Calculated properties

| crystal | space group | system | method | remark | result |
|---|---|---|---|---|---|
| Cd5S3Te3Zn | Cm | - | DFT-r2SCAN | - | lattice parameter a 16.17 Å; b 4.353 Å; cell length c 10.19 Å |
| AuGaZn2 | P4/mmm | - | PET-MAD-S 1.6 (machine-learned potential) | - | E_form -0.1 eV per atom |
| AlCuZr | P-6m2 | (11-20) slab, 4.2 Å film | r2SCAN+SOC | - | surface energy 1.9 J m⁻² |
| MgTe (magnesium telluride) | F-43m | Hf incorporated on the Mg sublattice, 1 in 16 | r2SCAN+D3(BJ)-ATM | - | total magnetization of the cell 2 μB; largest on-site spin moment 1.134 μB |
| AuHfIn | F-43m | Cd incorporated on the Au sublattice, 1 in 16 | r2SCAN+D3(BJ)-ATM | doubtful | substitutional energy 2.3 eV |
| AgZnGaS3 | Cm | - | DFT-PBEsol | - | calculated minimum direct band gap 0.760 eV |
| BN2Zr4 | P21/m | neutral N vacancy, 28-atom cell, from the pure elements | r2SCAN+D3(BJ)-ATM+SOC | doubtful: it includes the strain energy of another functional's geometry | formation energy 4.4 eV |
| CoNb2Ni3 | P63/mmc | Fe incorporated on the Co sublattice, 1 in 6 | DFT-r2SCAN | doubtful | total magnetization of the cell 26.89 μB |
| Al5Co2PtRu2 | P4mm | neutral Al vacancy (site 2 of 5), 40-atom cell | BEEF-vdW | - | density of states within about 0.4 eV of the Fermi energy 0.573 states/eV per atom; largest on-site spin moment 0.000 μB |
| GaInN2Sc4 | P-6m2 | - | BEEF-vdW | - | density of states within about 0.2 eV of the Fermi energy 0.539 states/eV per atom |
| Sc2PBi | R-3m | La substituting for Sc, 1 in 14 | DFT-r2SCAN | - | lattice parameter a 3.963 Å; cell length c 20.50 Å; mean distance between the dopant and its 3 nearest neighbours 2.918 Å; ΔV_atom/V_atom 2.919 % |
| GaLa2NiSi2 | Imm2 | (010) slab, 8.4 Å film | DFT-PBEsol | - | mean NN distance 2.528 Å; film thickness (nucleus to nucleus) 6.605 Å; minimum atomic pair distance r_min 2.238 Å |
| InSTe | Cmcm | (110) slab, 11.3 Å film | DFT-PBEsol | - | density of states within about 0.2 eV of the Fermi energy 0.220 states/eV per atom |
| La2PdAs2 | P63/mmc | neutral As-on-Pd antisite, 30-atom cell, from the pure elements | r2SCAN+SOC | doubtful: it includes the strain energy of another functional's geometry | formation energy 1.4 eV |
| Pb3Se4Sn2Te | R3m | (11-20) slab, 8.6 Å film | r2SCAN+rVV10 | - | calculated energy band gap 1.1 eV |
| Hf2S4Se2Ta | C2/m | - | SCAN+rVV10 | doubtful: it includes the strain energy of another functional's geometry | E_form -1.4 eV per atom |
| hexagonal tungsten carbide | P-6m2 | Sc incorporated on the W sublattice, 1 in 18 | DFT-r2SCAN | - | lattice parameter a 2.926 Å; cell length c 2.836 Å; mean distance between the dopant and its 6 nearest neighbours 2.279 Å; ΔV_atom/V_atom 0.925 % |
| TaRh | P4/nmm | neutral Ta vacancy, 32-atom cell | HSE03 | - | density of states within about 0.4 eV of the Fermi energy 0.681 states/eV per atom |
| HfN5Ti2V2 | I4/mmm | (110) slab, 4.2 Å film | DFT-r2SCAN | - | calculated energy band gap 0.0 eV |
| MgPb2SSe2 | Imm2 | (010) slab, 8.8 Å film | DFT-r2SCAN | - | surface energy 0.3 J m⁻² |
| GaHfV | P4/nmm | (100) slab, 9.2 Å film | HISS | - | WF 3.8 eV |
| HfO8SiTi2 | Imm2 | neutral Si antisite on the Ti site (site 1 of 2), 48-atom cell, from the pure elements | DFT-r2SCAN | doubtful: the cell's symmetry or starting geometry may have kept it from a lower structure | formation energy 2.1 eV |
| Ga5Rh3 | P-1 | Cd incorporated on the Ga sublattice (site 3 of 5), 1 in 20 | DFT-r2SCAN | - | substitutional energy 1.1 eV |
| AgPd3Te | P21/m | (010) slab, 4.7 Å film | WC | - | WF 4.4 eV |
| CNTi2 | P3m1 | - | MGGAC | - | density of states within about 0.4 eV of the Fermi energy 0.298 states/eV per atom |
| Zr2Br3Cl3 | P-62m | - | HSE06+D3(BJ) | - | calculated largest gap near E_F 1.565 eV; calculated HOMO-LUMO gap 1.079 eV |
| beta-tungsten | - | substitutional Cr atom (12-fold site), 1 in 32 | DFT-r2SCAN | - | lattice parameter a 5.040 Å; mean distance between the dopant and its 12 nearest neighbours 2.785 Å; ΔV_atom/V_atom -0.860 % |
| Pb3Se4Sn | I4/mmm | (100) slab, 12.1 Å film | DFT-HSE06 | - | calculated minimum direct band gap 1.244 eV |
| MoSSe3W | Pmm2 | neutral Mo antisite on the Se site (site 2 of 3), 48-atom cell | r2SCAN+rVV10 | - | total magnetization of the cell 2 μB; largest on-site spin moment 1.815 μB |
| SrV2O6 (strontium metavanadate) | C2/m | Y incorporated on the Sr sublattice, 1 in 6 | DFT-r2SCAN | - | calculated largest gap near E_F 2.466 eV; calculated HOMO-LUMO gap 0.000 eV |
| Al8Cu2IrRu | P422 | Ag incorporated on the Cu sublattice (next to 8 Al and 2 Ru), 1 in 8 | DFT-PBEsol | - | substitutional energy 0.9 eV |
| La8PtAu2 | C2/m | (110) surface, 5.0 Å film | DFT-HSE06 | doubtful: it includes the strain energy of another functional's geometry | surface energy 0.7 J m⁻² |